Computed values

At the PBE0-D3(BJ) on r2SCAN+rVV10 geometries level, the reaction Si-H + HCl → Si-Cl + H2 of one molecule with one Si-H bond in hydrogenated amorphous silicon carbonitride (SiCN:H) with 39% H (modelled as Si36N22C28H54) (at one 1.5 Å bond picked for a low product, with the attacked Si bonded to 1 H, 1 N and 2 C, and the leaving H to 1 Si) (remark: not checked against measurements; the glass is a bond-switching model) shows a ΔE(free molecule + empty glass → pre-reaction complex) of -0.38 eV.